DFT results

crystal & case & method & remark & result \\
\hline
reaction Al(CH3)2Cl* → Al(CH3)2* + Cl* on Al-terminated RuAl(100) precovered with 1.9 dmbd per nm² & 1.61 nm² cell, dmbd: 2,3-dimethylbutadiene & rev-vdW-DF2 & the barrier may be too high, as the path starts above the reactants' lowest state; the saddle has no imaginary mode on a rigid slab & Al–Cl distance in the transition state, breaking bond 3.16 Å; Bader charge on the adsorbate in the transition state (net) -0.34 e; zero-point energy correction to the forward activation energy -0.03 eV \\
dissociation of adsorbed AlHCl into AlH* and Cl* on Al-terminated Ni₂Al₃(101̄1) & - & rev-vdW-DF2 & - & Al–Cl distance in the transition state, breaking bond 2.76 Å; magnitude of the imaginary frequency at the transition state in the rigid-slab approximation 49 cm-1; Bader charge on the adsorbate in the transition state (net) -0.52 e; zero-point energy correction to the forward activation energy -0.03 eV \\